Relaxed structures from a DFT study of an O vacancy near the interface of SiO2 on Si0.5Ge0.5(001) strained to Si

They can include metastable forms and reference structures, such as a clean host or a free molecule. Learned potentials proposed many of the starting structures, and made any amorphous part.

A reaction's end (Ge44H7O68Si89, charge +1), relaxed in r2SCAN:
208
Lattice="10.8886 0 0 0 10.8886 0 0.5626 0.159 30.5215" pbc="T T T"
O 2.851 8.136 0.085
O 8.351 2.641 0.221
Si 4.441 4.13 0.576
Si 1.681 7.062 0.556
Si 3.932 9.289 0.589
Si 1.325 1.23 0.686
Si 7.269 1.5 0.734
Si 9.412 3.765 0.812
Si 7.5 7.325 0.752
Si 9.13 9.09 0.752
Si 2.817 5.372 1.817
Ge 0.141 8.209 1.949
Ge 5.613 8.209 1.925
Ge 5.722 2.774 2.028
Si 8.304 5.474 1.998
Si 2.813 10.854 1.975
Ge 0.091 2.62 2.138
Si 8.268 10.803 2.118
Ge 4.213 1.368 3.343
Ge 4.199 6.743 3.289
Si 1.539 4.064 3.358
Ge 9.713 6.774 3.422
Si 1.493 9.535 3.415
Ge 9.617 1.258 3.545
Si 7.014 4.134 3.468
Si 6.869 9.532 3.479
Si 2.876 8.158 4.734
Si 2.883 2.749 4.773
Ge 0.182 5.377 4.836
Ge 5.55 5.415 4.824
Si 8.304 8.175 4.791
Si 8.321 2.749 4.856
Ge 0.146 10.797 4.914
Ge 5.527 10.884 4.867
Ge 1.548 1.368 6.22
Ge 6.963 1.379 6.249
Si 4.189 4.067 6.233
Ge 1.571 6.801 6.212
Ge 6.972 6.805 6.221
Si 4.153 9.493 6.219
Si 9.67 4.054 6.255
Si 9.613 9.473 6.267
Si 2.872 5.409 7.647
Si 8.305 5.395 7.623
Ge 0.152 8.158 7.643
Ge 5.58 8.199 7.638
Si 2.839 10.841 7.63
Si 8.293 10.853 7.649
Ge 0.164 2.73 7.669
Ge 5.586 2.762 7.661
Ge 4.182 1.346 9.023
Ge 9.653 6.757 9.039
Ge 9.638 1.338 9.076
Si 1.551 4.07 9.064
Si 6.988 4.085 9.07
Ge 4.208 6.795 9.071
Si 1.512 9.517 9.058
Si 6.952 9.536 9.062
Si 8.306 8.162 10.408
Si 2.893 2.736 10.46
Si 8.311 2.746 10.489
Ge 5.609 5.409 10.492
Ge 11.039 5.375 10.466
Si 2.861 8.201 10.468
Ge 11.028 10.834 10.495
Ge 5.556 10.883 10.46
Si 9.598 9.472 11.841
Ge 1.568 1.35 11.876
Ge 6.918 1.392 11.894
Si 4.227 4.059 11.89
Si 9.671 4.062 11.903
Ge 1.547 6.771 11.865
Ge 7.013 6.813 11.89
Si 4.178 9.566 11.879
Ge 10.968 8.111 13.235
Ge 5.6 8.249 13.231
Si 8.218 10.794 13.203
Ge 11.081 2.725 13.29
Si 2.922 5.408 13.281
Si 8.351 5.415 13.31
Ge 5.566 2.78 13.403
Si 2.875 10.885 13.351
Ge 9.607 1.241 14.521
Si 1.469 9.436 14.584
Si 1.608 4.072 14.686
Ge 4.285 6.85 14.654
Si 6.916 9.541 14.728
Si 7.03 4.142 14.764
Ge 9.65 6.779 14.793
Ge 4.182 1.382 14.872
Si 10.943 10.721 15.881
Si 8.38 2.652 15.989
Si 2.815 8.161 16.001
Ge 11.14 5.382 16.124
Si 8.282 8.239 16.133
Ge 5.839 5.705 16.153
Si 3.041 2.995 16.262
Ge 5.619 10.88 16.261
O 1.09 0.904 16.57
Si 10.076 3.611 17.275
Si 4.258 4.606 17.4
Si 1.848 6.571 17.424
Si 3.981 9.562 17.439
Si 9.454 9.77 17.412
Si 7.332 1.186 17.481
Si 0.81 2.004 17.724
O 2.303 2.652 17.753
Ge 6.97 7.173 17.839
O 3.092 5.638 17.96
O 8.432 10.945 17.975
H 3.059 10.501 18.142
H 9.63 4.004 18.627
O 5.067 4.008 18.69
O 6.88 2.058 18.801
O 1.135 7.209 18.756
O 10.02 8.986 18.758
O 11.234 1.155 19.038
Si 5.354 8.503 18.975
Si 6.366 3.447 19.457
Si 10.677 7.693 19.482
O 7.581 4.528 19.594
O 9.632 6.451 19.605
Si 8.042 6.085 19.78
O 5.942 9.823 19.796
O 4.871 7.478 20.198
Si 10.967 1.236 20.613
O 9.392 1.078 21.021
O 5.867 3.155 20.957
O 11.122 8.188 20.979
O 0.665 2.634 21.123
Si 5.694 10.385 21.29
O 0.815 10.832 21.302
O 4.768 0.806 21.378
O 7.805 6.426 21.404
O 3.263 2.91 21.565
Si 4.752 2.365 21.799
O 1.638 4.976 21.803
Si 4.635 7.681 21.789
Si 11.1 9.485 21.919
O 7.145 10.726 21.904
Si 1.78 3.355 22.034
O 3.096 7.283 22.12
Si 8.656 0.238 22.191
O 4.943 9.23 22.154
O 9.522 9.724 22.381
O 5.618 6.784 22.735
Si 2.324 6.038 22.799
Si 7.118 6.175 22.861
O 5.228 2.586 23.337
O 7.073 4.596 23.258
O 0.942 9.15 23.332
O 1.423 2.898 23.54
O 8.712 1.044 23.574
O 3.425 5.189 23.615
H 9.491 8.593 23.573
O 1.207 6.591 23.864
Si 6.222 3.545 24.178
O 9.773 7.873 24.234
H 1.918 3.239 24.293
Si 0.622 7.98 24.384
Si 8.313 7.09 24.904
Si 8.06 1.23 25.04
O 7.193 2.596 25.049
O 5.349 4.458 25.189
Si 3.88 5.115 25.156
O 7.136 10.807 25.369
O 2.745 4.17 25.819
O 8.869 5.879 25.823
O 3.927 6.608 25.759
O 7.776 8.308 25.842
O 0.964 8.352 25.886
H 2.492 10.361 26.003
O 9.3 1.394 26.057
O 5.314 8.857 26.211
Si 6.787 9.54 26.334
O 0.761 2.65 26.666
Si 4.42 7.667 26.888
Si 1.903 9.32 26.852
Si 10.141 2.247 27.145
Si 2.045 3.522 27.13
O 9.345 3.657 27.364
Si 8.999 5.246 27.353
O 3.082 8.378 27.472
O 3.153 2.579 27.825
O 6.937 10.109 27.849
O 5.325 4.116 27.858
O 5.283 6.813 27.967
O 0.959 9.986 27.965
O 1.63 4.74 28.093
O 7.573 5.486 28.067
O 10.215 6.052 28.076
O 5.425 1.408 28.196
O 10.303 1.246 28.412
Si 4.619 2.784 28.485
Si 6.012 5.451 28.501
Si 6.191 0.179 28.952
Si 0.565 5.535 29.017
Si 10.971 10.798 29.071
O 1.384 6.722 29.745
O 9.88 9.778 29.698
H 7.781 7.24 29.838
O 5.121 10.156 29.757
O 7.272 0.862 29.931
O 4.495 3.101 30.065
O 10.817 4.49 30.053
O 5.831 5.348 30.112
H 2.477 2.312 30.238
O 1.006 0.326 30.315

A reaction's end (Ge44H7O68Si89, charge +1), relaxed in r2SCAN:
208
Lattice="10.8886 0 0 0 10.8886 0 0.5626 0.159 30.5215" pbc="T T T"
O 2.84 8.126 0.076
O 8.35 2.633 0.215
Si 1.659 7.058 0.538
Si 4.387 4.112 0.595
Si 3.926 9.278 0.571
Si 1.309 1.216 0.682
Si 7.261 1.497 0.721
Si 9.117 9.077 0.744
Si 9.412 3.761 0.794
Si 7.487 7.317 0.753
Si 2.781 5.368 1.827
Ge 0.129 8.204 1.942
Ge 5.6 8.203 1.922
Ge 5.709 2.765 2.018
Si 8.3 5.465 1.987
Si 2.811 10.847 1.962
Ge 0.09 2.623 2.132
Si 8.258 10.797 2.105
Ge 4.207 1.358 3.338
Ge 4.186 6.735 3.283
Si 1.521 4.062 3.37
Ge 9.705 6.766 3.416
Si 1.488 9.528 3.404
Ge 9.611 1.253 3.531
Si 7.007 4.127 3.457
Si 6.861 9.528 3.473
Si 2.87 8.153 4.73
Si 2.879 2.743 4.77
Si 8.316 2.744 4.847
Ge 0.169 5.376 4.842
Ge 5.545 5.41 4.816
Si 8.299 8.171 4.783
Ge 0.142 10.794 4.903
Ge 5.523 10.879 4.865
Ge 1.545 1.362 6.216
Ge 6.961 1.374 6.245
Si 4.188 4.061 6.229
Ge 1.567 6.798 6.211
Ge 6.969 6.8 6.215
Si 4.15 9.488 6.216
Si 9.662 4.047 6.254
Si 9.611 9.469 6.26
Si 2.872 5.405 7.643
Si 8.301 5.392 7.621
Ge 0.151 8.158 7.641
Ge 5.58 8.195 7.634
Si 2.838 10.837 7.628
Si 8.293 10.849 7.644
Ge 0.163 2.726 7.666
Ge 5.586 2.758 7.659
Ge 4.183 1.341 9.022
Ge 9.653 6.754 9.037
Ge 9.639 1.333 9.073
Si 1.552 4.065 9.062
Si 6.989 4.081 9.07
Ge 4.21 6.791 9.068
Si 1.514 9.514 9.058
Si 6.955 9.532 9.059
Si 8.31 8.16 10.409
Si 2.896 2.733 10.461
Si 8.317 2.744 10.487
Ge 5.612 5.407 10.491
Ge 11.043 5.373 10.465
Si 2.866 8.198 10.465
Ge 11.032 10.833 10.495
Ge 5.56 10.878 10.459
Si 9.606 9.47 11.841
Ge 1.573 1.348 11.879
Ge 6.925 1.389 11.892
Si 4.234 4.057 11.891
Si 9.678 4.059 11.904
Ge 1.556 6.768 11.864
Ge 7.019 6.809 11.892
Si 4.183 9.561 11.88
Ge 10.981 8.111 13.232
Ge 5.607 8.244 13.235
Si 8.229 10.796 13.203
Ge 11.089 2.727 13.295
Si 2.93 5.405 13.283
Si 8.36 5.413 13.312
Ge 5.577 2.78 13.402
Si 2.882 10.882 13.353
Ge 9.616 1.242 14.527
Si 1.479 9.434 14.589
Si 1.62 4.072 14.694
Ge 4.293 6.843 14.661
Si 6.927 9.542 14.723
Si 7.042 4.138 14.768
Ge 9.669 6.776 14.79
Ge 4.193 1.383 14.87
Si 10.958 10.726 15.884
Si 8.393 2.654 16.001
Si 2.826 8.157 16.008
Ge 11.156 5.384 16.133
Si 8.308 8.248 16.117
Ge 5.85 5.696 16.164
Si 3.056 2.993 16.268
Ge 5.631 10.883 16.256
O 1.109 0.905 16.575
Si 10.099 3.607 17.284
Si 4.269 4.6 17.419
Si 1.862 6.572 17.441
Si 3.998 9.563 17.436
Si 9.471 9.775 17.412
Si 7.343 1.182 17.487
Si 0.831 1.997 17.739
O 2.324 2.649 17.76
Ge 6.999 7.181 17.818
O 3.107 5.634 17.977
O 8.443 10.946 17.98
H 3.084 10.5 18.152
H 9.657 4.004 18.636
O 5.069 4.001 18.731
O 10.037 8.98 18.741
O 6.88 2.051 18.823
O 1.157 7.211 18.771
Si 5.405 8.529 18.952
O 0.376 1.152 19.054
Si 6.402 3.459 19.442
Si 10.704 7.712 19.502
O 7.611 4.535 19.588
O 9.656 6.462 19.614
O 6.006 9.866 19.742
Si 8.072 6.104 19.759
O 4.958 7.523 20.203
Si 10.976 1.29 20.629
O 9.385 1.275 21.003
O 5.954 3.22 21.014
O 11.137 8.22 20.982
O 0.725 2.699 21.071
O 4.692 0.88 21.181
Si 5.694 10.495 21.195
O 7.808 6.385 21.397
O 0.738 10.873 21.36
O 3.305 3.061 21.48
Si 4.723 2.389 21.727
O 7.067 0.15 21.821
O 1.661 5.074 21.802
Si 4.685 7.78 21.78
Si 10.956 9.511 21.936
Si 1.807 3.453 21.987
Si 8.631 0.337 22.095
H 6.715 4.104 22.129
O 3.162 7.354 22.096
O 4.985 9.343 22.099
O 9.355 9.778 22.107
Si 2.374 6.13 22.799
O 5.677 6.914 22.76
Si 7.17 6.309 22.886
O 6.904 4.513 23.045
O 5.179 2.51 23.293
O 0.718 9.192 23.377
O 8.756 1.031 23.546
O 1.5 2.938 23.483
O 3.49 5.239 23.58
O 1.337 6.69 23.892
Si 6.137 3.431 24.194
H 1.937 3.317 24.253
O 9.832 7.556 24.397
Si 0.507 7.973 24.417
Si 8.098 1.177 25.004
O 7.201 2.552 24.984
Si 8.419 7.048 24.964
Si 3.882 5.131 25.136
O 5.354 4.428 25.157
O 7.164 10.773 25.342
O 2.745 4.175 25.779
O 3.985 6.592 25.773
O 8.639 5.721 25.883
O 7.782 8.258 25.861
O 0.98 8.401 25.889
O 9.307 1.385 26.041
H 2.54 10.389 26.056
O 5.33 8.856 26.203
Si 6.817 9.509 26.322
O 0.742 2.672 26.651
Si 4.447 7.671 26.897
Si 1.926 9.321 26.853
Si 2.035 3.534 27.102
Si 10.139 2.221 27.151
O 9.303 3.591 27.426
Si 8.935 5.174 27.405
O 3.104 8.364 27.472
O 3.143 2.588 27.794
O 6.943 10.119 27.828
O 5.298 4.128 27.869
O 10.187 6.009 28.042
O 5.319 6.825 27.979
O 1.014 9.97 28.012
O 1.634 4.757 28.064
O 5.41 1.412 28.196
O 7.57 5.415 28.229
O 10.324 1.206 28.398
Si 4.596 2.785 28.485
Si 5.988 5.449 28.548
Si 6.186 0.175 28.934
Si 0.549 5.529 28.988
Si 10.979 10.762 29.079
O 1.357 6.72 29.73
O 9.872 9.742 29.683
O 5.123 10.142 29.741
H 7.757 7.241 29.841
O 7.264 0.86 29.918
O 10.82 4.477 30.032
O 4.454 3.091 30.066
O 5.744 5.362 30.149
H 2.436 2.265 30.189
O 0.949 0.302 30.369

A reaction's end (Ge44H7O68Si89, charge +1), relaxed in r2SCAN:
208
Lattice="10.8886 0 0 0 10.8886 0 0.5626 0.159 30.5215" pbc="T T T"
O 2.838 8.132 0.08
O 8.346 2.64 0.223
Si 1.66 7.062 0.543
Si 4.387 4.112 0.617
Si 3.922 9.287 0.575
Si 1.308 1.216 0.689
Si 7.262 1.501 0.731
Si 9.115 9.078 0.747
Si 9.411 3.766 0.798
Si 7.485 7.321 0.756
Si 2.782 5.376 1.835
Ge 0.126 8.206 1.945
Ge 5.6 8.21 1.921
Ge 5.707 2.761 2.031
Si 8.297 5.468 1.989
Si 2.81 10.85 1.97
Ge 0.094 2.632 2.132
Si 8.262 10.8 2.108
Ge 4.205 1.357 3.348
Ge 4.188 6.744 3.286
Si 1.522 4.068 3.374
Ge 9.704 6.767 3.418
Si 1.486 9.531 3.407
Ge 9.615 1.258 3.531
Si 7.005 4.13 3.459
Si 6.861 9.531 3.473
Si 2.869 8.158 4.732
Si 2.878 2.747 4.773
Si 8.318 2.747 4.845
Ge 0.168 5.379 4.844
Ge 5.545 5.415 4.816
Si 8.298 8.173 4.783
Ge 0.141 10.798 4.905
Ge 5.524 10.879 4.868
Ge 1.544 1.365 6.217
Ge 6.962 1.377 6.243
Si 4.188 4.065 6.229
Ge 1.566 6.801 6.211
Ge 6.969 6.803 6.215
Si 4.149 9.49 6.217
Si 9.661 4.049 6.254
Si 9.61 9.472 6.259
Si 2.87 5.408 7.641
Si 8.3 5.394 7.619
Ge 0.15 8.16 7.638
Ge 5.578 8.197 7.633
Si 2.838 10.84 7.627
Si 8.292 10.852 7.642
Ge 0.161 2.728 7.665
Ge 5.587 2.761 7.655
Ge 4.184 1.345 9.017
Ge 9.652 6.755 9.033
Ge 9.638 1.335 9.07
Si 1.551 4.068 9.058
Si 6.988 4.083 9.066
Ge 4.208 6.794 9.065
Si 1.513 9.516 9.054
Si 6.953 9.534 9.055
Si 8.308 8.161 10.402
Si 2.896 2.735 10.454
Si 8.315 2.745 10.483
Ge 5.611 5.409 10.485
Ge 11.042 5.375 10.461
Si 2.864 8.2 10.461
Ge 11.031 10.834 10.489
Ge 5.559 10.882 10.455
Si 9.604 9.47 11.832
Ge 1.575 1.348 11.868
Ge 6.923 1.391 11.887
Si 4.231 4.06 11.884
Si 9.677 4.059 11.898
Ge 1.553 6.77 11.859
Ge 7.017 6.81 11.884
Si 4.182 9.564 11.874
Ge 10.977 8.112 13.227
Ge 5.604 8.245 13.226
Si 8.229 10.795 13.193
Ge 11.092 2.725 13.283
Si 2.926 5.407 13.276
Si 8.357 5.414 13.303
Si 2.881 10.884 13.345
Ge 5.575 2.785 13.393
Ge 9.623 1.238 14.512
Si 1.475 9.437 14.581
Si 1.619 4.069 14.684
Ge 4.288 6.847 14.653
Si 6.928 9.538 14.711
Si 7.041 4.141 14.759
Ge 9.665 6.773 14.782
Ge 4.189 1.391 14.857
Si 10.956 10.725 15.882
Si 8.402 2.653 15.975
Si 2.815 8.157 16
Ge 11.15 5.377 16.122
Si 8.306 8.243 16.112
Ge 5.842 5.699 16.153
Ge 5.637 10.891 16.23
Si 3.054 2.997 16.262
O 1.101 0.906 16.577
Si 10.09 3.605 17.28
Si 4.267 4.605 17.414
Si 1.848 6.567 17.432
Si 3.99 9.585 17.401
Si 9.469 9.767 17.409
Si 7.352 1.186 17.456
Si 0.828 1.999 17.74
O 2.32 2.654 17.752
Ge 6.996 7.176 17.814
O 3.098 5.639 17.967
O 8.439 10.94 17.965
H 3.085 10.518 18.133
H 9.626 4.01 18.623
O 5.069 4.019 18.719
O 10.023 8.97 18.746
O 6.889 2.068 18.764
O 1.126 7.185 18.765
Si 5.395 8.547 18.904
O 0.389 1.155 19.061
Si 6.379 3.438 19.454
Si 10.68 7.695 19.504
O 7.579 4.535 19.61
O 9.621 6.457 19.641
Si 8.033 6.094 19.778
O 5.962 9.852 19.764
O 4.887 7.51 20.131
Si 10.997 1.257 20.639
O 9.411 1.233 21.018
O 5.91 3.086 20.952
O 11.139 8.19 20.984
O 0.749 2.655 21.113
Si 5.72 10.442 21.246
O 0.772 10.832 21.347
O 4.673 0.774 21.357
O 7.735 6.451 21.402
O 3.328 2.992 21.579
Si 4.628 7.745 21.688
Si 4.771 2.333 21.793
O 7.109 10.969 21.829
O 1.688 4.996 21.915
Si 10.987 9.481 21.943
Si 8.662 0.313 22.127
Si 1.83 3.362 22.06
O 3.13 7.315 22.078
O 5.104 9.206 22.143
O 9.399 9.759 22.16
O 5.544 6.668 22.691
Si 2.36 6.11 22.849
Si 7.239 6.156 22.918
H 4.855 6.035 23.125
O 5.261 2.523 23.331
O 7.025 4.583 23.262
O 0.785 9.151 23.369
O 1.494 2.851 23.549
O 8.767 1.019 23.569
O 3.615 5.351 23.629
O 1.365 6.67 23.965
Si 6.243 3.476 24.191
H 1.931 3.21 24.328
O 9.857 7.573 24.421
Si 0.53 7.979 24.45
Si 8.105 1.178 25.026
O 7.241 2.554 25.041
Si 8.426 7.076 24.968
O 5.343 4.356 25.213
Si 3.916 5.091 25.231
O 7.158 10.774 25.35
O 2.7 4.177 25.761
O 8.642 5.749 25.892
O 4.013 6.552 25.867
O 7.8 8.28 25.88
O 1.008 8.427 25.911
O 9.321 1.344 26.07
H 2.574 10.408 26.092
O 5.341 8.84 26.216
Si 6.822 9.519 26.335
O 0.741 2.656 26.662
Si 1.95 9.342 26.884
Si 4.468 7.676 26.956
Si 2.021 3.531 27.109
Si 10.135 2.213 27.165
O 9.31 3.595 27.416
Si 8.937 5.179 27.402
O 3.119 8.376 27.505
O 3.151 2.605 27.786
O 6.932 10.132 27.84
O 5.278 4.167 27.898
O 10.188 6.013 28.045
O 1.029 9.992 28.034
O 1.63 4.76 28.064
O 5.346 6.86 28.051
O 5.414 1.439 28.212
O 7.578 5.407 28.241
O 10.329 1.222 28.431
Si 4.594 2.807 28.498
Si 6.004 5.463 28.587
Si 6.18 0.191 28.944
Si 0.547 5.534 28.993
Si 10.978 10.769 29.1
O 1.36 6.721 29.732
O 9.87 9.739 29.684
O 5.109 10.16 29.745
H 7.76 7.247 29.842
O 7.263 0.863 29.93
O 10.819 4.48 30.035
O 4.436 3.107 30.078
H 2.427 2.242 30.171
O 5.775 5.354 30.188
O 0.934 0.293 30.404

A reaction's end (Ge44H7O68Si89, charge +1), relaxed in r2SCAN:
208
Lattice="10.8886 0 0 0 10.8886 0 0.5626 0.159 30.5215" pbc="T T T"
O 2.852 8.148 0.116
O 8.366 2.658 0.246
Si 4.385 4.137 0.638
Si 1.678 7.078 0.585
Si 3.927 9.304 0.62
Si 1.315 1.226 0.71
Si 7.274 1.531 0.766
Si 9.433 3.773 0.839
Si 7.492 7.336 0.767
Si 9.127 9.089 0.756
Si 2.788 5.389 1.867
Ge 5.611 8.22 1.944
Si 8.307 5.485 2.002
Ge 0.132 8.222 1.967
Si 2.812 10.866 2
Ge 5.712 2.789 2.051
Si 8.271 10.812 2.12
Ge 0.103 2.629 2.168
Ge 4.198 6.755 3.308
Ge 4.214 1.376 3.363
Si 1.528 4.075 3.397
Ge 9.709 6.781 3.433
Si 1.487 9.545 3.429
Si 7.015 4.149 3.476
Si 6.872 9.544 3.487
Ge 9.618 1.26 3.555
Si 2.873 8.169 4.745
Si 2.885 2.758 4.79
Ge 5.553 5.427 4.833
Si 8.303 8.185 4.796
Si 8.32 2.756 4.857
Ge 0.17 5.389 4.856
Ge 0.144 10.805 4.928
Ge 5.53 10.891 4.876
Ge 1.548 1.375 6.227
Si 4.193 4.076 6.239
Ge 1.569 6.81 6.218
Ge 6.973 6.817 6.224
Si 4.154 9.502 6.223
Ge 6.964 1.387 6.252
Si 9.663 4.059 6.262
Si 9.612 9.479 6.272
Si 2.872 5.417 7.645
Si 8.302 5.403 7.623
Ge 0.151 8.166 7.644
Ge 5.58 8.207 7.637
Si 2.841 10.848 7.631
Si 8.293 10.86 7.647
Ge 0.163 2.737 7.669
Ge 5.587 2.769 7.661
Ge 4.183 1.353 9.019
Ge 9.652 6.762 9.034
Ge 9.639 1.343 9.069
Si 1.552 4.076 9.058
Si 6.988 4.092 9.064
Ge 4.209 6.803 9.063
Si 1.513 9.524 9.052
Si 6.953 9.543 9.057
Si 8.307 8.168 10.399
Si 2.893 2.741 10.452
Si 8.312 2.753 10.475
Ge 5.609 5.415 10.479
Ge 11.039 5.38 10.455
Si 2.862 8.207 10.454
Ge 11.03 10.841 10.484
Ge 5.558 10.889 10.451
Ge 1.549 6.776 11.845
Si 9.603 9.479 11.825
Ge 1.567 1.356 11.863
Ge 6.922 1.4 11.877
Si 4.229 4.066 11.874
Si 9.672 4.064 11.887
Ge 7.015 6.814 11.874
Si 4.177 9.571 11.86
Ge 10.973 8.114 13.211
Ge 5.598 8.249 13.204
Si 8.228 10.807 13.181
Ge 11.077 2.729 13.273
Si 2.918 5.411 13.258
Si 8.353 5.414 13.29
Si 2.874 10.887 13.329
Ge 5.571 2.787 13.38
Ge 9.611 1.25 14.514
Ge 4.277 6.855 14.623
Si 1.469 9.44 14.56
Si 1.603 4.077 14.662
Si 7.035 4.141 14.743
Si 6.92 9.546 14.681
Ge 4.183 1.39 14.835
Ge 9.66 6.775 14.761
Si 10.951 10.723 15.864
Si 8.382 2.658 15.983
Si 2.815 8.166 15.976
Ge 11.143 5.387 16.105
Ge 5.825 5.703 16.11
Si 8.297 8.25 16.073
Si 3.038 2.995 16.223
Ge 5.625 10.884 16.205
O 1.109 0.885 16.567
Si 10.098 3.603 17.254
Si 7.328 1.164 17.445
Si 4.248 4.603 17.358
Si 1.852 6.578 17.402
Si 3.991 9.583 17.388
Si 9.46 9.763 17.379
Si 0.827 1.996 17.711
O 2.319 2.651 17.721
Ge 6.964 7.188 17.745
O 3.094 5.638 17.93
O 8.428 10.929 17.941
H 3.085 10.521 18.111
O 5.042 3.975 18.643
H 9.691 3.986 18.619
O 1.151 7.215 18.736
O 10.02 8.968 18.712
O 6.833 2 18.771
Si 5.382 8.539 18.903
O 0.359 1.18 19.036
Si 6.353 3.415 19.386
O 7.583 4.486 19.427
O 9.638 6.426 19.505
Si 10.68 7.686 19.453
Si 8.057 6.038 19.594
O 5.982 9.843 19.739
O 4.869 7.512 20.111
Si 10.965 1.248 20.616
O 5.894 3.19 20.916
O 9.377 1.198 20.997
O 11.082 8.154 20.956
O 0.712 2.63 21.13
O 4.707 0.84 21.247
O 7.769 6.317 21.24
Si 5.686 10.448 21.21
O 0.743 10.802 21.277
O 3.298 3.001 21.528
Si 4.758 2.382 21.73
Si 4.608 7.737 21.689
O 7.08 10.918 21.849
O 1.632 4.997 21.872
Si 10.971 9.461 21.898
Si 1.807 3.372 22.042
O 3.102 7.295 22.044
Si 8.635 0.282 22.116
O 4.958 9.267 22.075
O 9.389 9.735 22.165
Si 6.983 6.022 22.581
O 5.599 6.794 22.614
Si 2.369 6.076 22.818
O 7.038 4.569 23.223
O 5.254 2.534 23.275
O 0.811 9.166 23.31
O 1.51 2.86 23.542
O 8.76 1.003 23.552
O 3.513 5.239 23.605
O 1.366 6.675 23.93
H 7.744 6.863 23.913
Si 6.213 3.477 24.163
H 1.952 3.256 24.3
Si 0.652 8.027 24.431
O 9.957 7.665 24.565
Si 8.119 1.202 25.011
O 7.233 2.563 25
O 5.348 4.367 25.189
Si 3.915 5.112 25.159
Si 8.63 7.199 25.273
O 7.198 10.792 25.39
O 2.739 4.201 25.803
O 4.04 6.578 25.806
O 1.186 8.515 25.855
O 9.342 1.398 26.042
O 8.712 5.779 26
O 7.932 8.361 26.108
O 5.43 8.825 26.191
H 2.695 10.518 26.21
Si 6.853 9.577 26.409
O 0.76 2.683 26.67
Si 4.524 7.665 26.909
Si 2.062 9.396 26.911
Si 2.044 3.557 27.121
Si 10.168 2.212 27.166
O 9.339 3.583 27.479
Si 8.97 5.156 27.513
O 3.216 8.403 27.509
O 3.142 2.612 27.825
O 5.291 4.164 27.913
O 6.921 10.178 27.904
O 5.398 6.847 28.006
O 1.643 4.776 28.089
O 10.2 6.018 28.141
O 1.079 9.959 28.058
O 5.402 1.457 28.244
O 7.595 5.376 28.309
O 10.358 1.186 28.401
Si 4.585 2.824 28.525
Si 6.008 5.46 28.601
Si 6.166 0.233 29.002
Si 0.587 5.533 29.051
Si 11.014 10.755 29.102
O 9.9 9.733 29.69
O 1.393 6.732 29.77
O 5.103 10.198 29.799
H 7.756 7.269 29.855
O 7.26 0.907 29.967
O 4.434 3.13 30.105
O 10.876 4.471 30.092
H 2.436 2.266 30.207
O 5.747 5.389 30.198
O 0.954 0.306 30.406
